r²SCAN+U predicts that the (010) face of Magnéli phase Ti$_6$O$_{11}$ (outermost layer O, subsurface TiO) has a magnetic moment within the atomic spheres of the uppermost Ti atoms of 0.01 μB.